Simulation summary

SbAs3 [R3m] / PBEsol (remark: doubtful: it includes the strain energy of another functional's geometry) / alloy formation energy referenced to the R-3m phases of antimony and arsenic: 13.34 meV per atom
Sb3As [R-3m] / PET-OMat-S (machine-learned potential) / alloy formation energy referenced to the R-3m phases of antimony and arsenic: 9.461 meV per atom
SbAs [R3m] / AM05 (remark: doubtful: the cell and its end members may not have kept one structure) / alloy formation energy referenced to the R-3m phases of antimony and arsenic: -12.28 meV per atom